DFT results

At the r2SCAN meta-GGA level, AuNbPtZn (P4mm, tetragonal) shows a volume-normalised absorption cross-section of a small spherical particle in water over 400–700 nm of 17 μm²/μm³ and a volume-normalised absorption cross-section of a small spherical particle in water over 700–1350 nm of 4.5 μm²/μm³.
According to r2SCAN meta-GGA, PdPt3Sb4Sr2 (P-4m2, tetragonal) has a volume-normalised absorption cross-section of a small spherical particle in water over 400–700 nm of 25 μm²/μm³ and a volume-normalised absorption cross-section of a small spherical particle in water over 700–1350 nm of 6.6 μm²/μm³.
At the r2SCAN meta-GGA level, IrLaSi (P213, cubic) shows a volume-normalised absorption cross-section of a small spherical particle in water over 400–700 nm of 15 μm²/μm³ and a volume-normalised absorption cross-section of a small spherical particle in water over 700–1350 nm of 4.3 μm²/μm³.
At the r2SCAN meta-GGA level, Cu6Sc5Y (Immm, orthorhombic) shows a volume-normalised absorption cross-section of a small spherical particle in water over 400–700 nm of 27 μm²/μm³ and a volume-normalised absorption cross-section of a small spherical particle in water over 700–1350 nm of 8.7 μm²/μm³.